Calculated properties

DFT-PBE gives TiSi2O6 (C2, no. 5) (-3% equibiaxial strain in (001)) (remark: doubtful) a mean electron mass of 7.00 m_e.
DFT-PBE gives ordered Cs0.5K0.5GeCl3 (P4/mmm, no. 123) (same cell size and shape as CsRbGe2Cl6) (remark: doubtful: the result may have an error that comes from the set-up or the analysis) a mean electron mass of 0.14 m_e.